First-principles data

r²SCAN gives KCdPdF$_{6}$ (space group Imma) a theoretical smallest direct band-gap energy E$_{g}$,dir of 1.48 eV.
r2SCAN+rVV10 predicts that C$_{10}$H$_{10}$N$_{4}$O (space group P$\bar{1}$) has a ΔH$_{f}$ of -0.08 eV per atom.
r²SCAN gives Zn9Ga2Al (space group P4/mmm) a CIELAB lightness L* of 91, a CIE a* of 6, a CIELAB b* (+ yellow, − blue) of -2 and a C* of 7.
r²SCAN predicts that the 197Au Mössbauer parameters of MgAuSb (space group F$\bar{4}$3m) has a Mössbauer quadrupole splitting of gold of 0.00 mm/s.